DFT results

Compound	Space group	System	experimental value	Method	Remark	Surface energy [J/m²]
hexagonal KMo3S3	P63/m	(0001) surface plane, 6.6 Å thin film	-	DFT (PBE)	doubtful: it includes the strain energy of another functional's geometry	1.02
InGaSb2	Cm	(010) surface, 11.3 Å film	-	DFT (PBEsol)	-	0.38
rhombohedral PbSSnTe	R3m	(11-20) surface plane, 6.6 Å thin film	-	PET-MAD-S 1.6 (machine-learned potential)	-	0.42
rhombohedral CaPbS2	R-3m	(11-20) surface plane, 8.1 Å thin film	-	PET-OMAD-S (machine-learned potential)	-	0.61
orthorhombic Bi2Se3	Pnma	(010) surface plane, 8.2 Å thin film	-	DFT-LDA	doubtful: it includes the strain energy of another functional's geometry	0.56
CrB-type SiSr	-	(001) surface plane, 10.1 Å thin film	-	DFT (PBEsol)	doubtful: it includes the strain energy of another functional's geometry	0.75
AgCuAl2O4	P-6m2	(11-20) surface, 7.3 Å film	-	vdW-DF-cx	-	1.80
orthorhombic PtSi	Pnma	(010) surface, 7.3 Å film	-	AM05	-	1.82
rock-salt ClCs	-	(110) surface plane, 9.8 Å thin film	-	DFT (PBEsol)	-	0.20
rock-salt SbY	Fm-3m	(110) surface plane, 10.8 Å thin film	-	rev-vdW-DF2	doubtful: it includes the strain energy of another functional's geometry	1.25
epsilon-Au3In	-	(100) surface plane, 4.7 Å thin film	-	DFT-LDA	doubtful: it includes the strain energy of another functional's geometry	0.98
Ru	-	(0001) surface plane, 4.3 Å thin film	-	PET-OMAD-S (machine-learned potential)	-	2.59
t-O2Zr	-	(100) surface plane, 5.4 Å thin film	O2Zr (tetragonal, P42/nmc): mean surface energy = 0.9 J/m² (nanostructure, surface enthalpy, nanocrystalline samples, area from XRD crystallite size, oxide melt solution calorimetry)	DFT (PBEsol)	-	1.76
CoCu	P-6m2	(11-20) surface, 3.7 Å film	-	DFT (PBEsol)	-	2.31
orthorhombic CN2Ta3	Ama2	(010) surface plane, 9.1 Å thin film	-	DFT (PBE)	-	3.37
orthorhombic NiPdSi2	Pmn21	(100) surface plane, 10.2 Å thin film	-	PET-OMat-S (machine-learned potential)	-	1.35
AlN	-	(10-10) surface plane, 8.1 Å thin film	-	MACE-MPA-0 (machine-learned potential)	-	2.00
orthorhombic GeSi5W3	Fmm2	(010) surface plane, 20.5 Å thin film	-	DFT (PBEsol)	-	2.58
monoclinic FeS4Ti2	C2/m	(001) surface plane, 10.1 Å thin film	-	MACE-MPA-0 (machine-learned potential)	-	1.28
thortveitite (O7Sc2Si2)	C2/m	(110) surface plane, 10.2 Å thin film	-	rigid-ion Morse (force field)	-	1.15
trigonal Al2Co	P-3m1	(10-10) surface plane, 4.8 Å thin film	-	MACE-MPA-0 (machine-learned potential)	-	1.26
orthorhombic Al2AsInP2	Imm2	(100) surface plane, 4.0 Å thin film	-	PBE+D3(BJ)	doubtful: it includes the strain energy of another functional's geometry	0.80
orthorhombic AuPdSn8	C222	(010) surface plane, 17.4 Å thin film	-	DFT (PBEsol)	-	0.47
FePd3	Pmmm	(110) surface, 4.5 Å film	-	MEAM (force field)	-	1.65
tetragonal Pb2Pd	I4/mcm	(101) surface plane, 4.4 Å thin film	-	r2SCAN meta-GGA	doubtful: it includes the strain energy of another functional's geometry	0.53
tetragonal Ni2S2Tl	I4/mmm	(101) surface plane, 7.1 Å thin film	-	r2SCAN meta-GGA	doubtful: it includes the strain energy of another functional's geometry	0.43
B20 CoGe	P213	(001) surface plane, 6.8 Å thin film	-	DFT (PBEsol)	-	1.60
beta-Sn	-	(001) surface plane, 4.0 Å thin film	Sn (I41/amd): mean surface energy = 0.68 J/m² (solid at melting point)	DFT-LDA	doubtful: it includes the strain energy of another functional's geometry	0.66
ScCu3In2O6	C2/m	(010) surface, 14.8 Å film	-	r2SCAN+D3(BJ)-ATM	-	1.21
rhombohedral AlO4ScZn	R3m	(11-20) surface plane, 4.9 Å thin film	-	DFT (PBE)	doubtful: it includes the strain energy of another functional's geometry	0.59
tetragonal BiNaY	I4/mmm	(100) surface plane, 7.2 Å thin film	-	SevenNet-0 (machine-learned potential)	-	0.44
FeB-type TiSi	Pnma	(100) surface, 9.8 Å film	-	DFT (PBEsol)	doubtful: it includes the strain energy of another functional's geometry	2.54